Simulation summary

When Sc4YN5 [C2/m] is calculated with r2SCAN meta-GGA, the lattice parameter along the a axis is 10.75 angstrom, the cell parameter along the b axis is 3.240 angstrom, the c-axis lattice parameter is 7.952 angstrom, the mass per unit volume is 4.666 g/cc, the average nearest-neighbor distance is 2.229 angstrom and the angle β between the conventional lattice vectors a and c is 119.5 degrees.

We ran r2SCAN+SOC on a (001)-oriented surface of B1 HfC (13.9 Å thick layer) and found that its D(E) averaged from about 0.2 eV below to about 0.2 eV above E_F is 0.113 states/eV per atom.

We ran HSE06@PBE on the (11-20) surface of Al2CO [P-6m2] (6.9 Å film) and found that its conduction band minimum below the vacuum level is 2.56 eV.

When a (010)-oriented surface of Ti3MoN2 [Imm2] (4.1 Å thick layer) is calculated with PET-OMAD-S (machine-learned potential), the surface energy is 1.93 J/m2.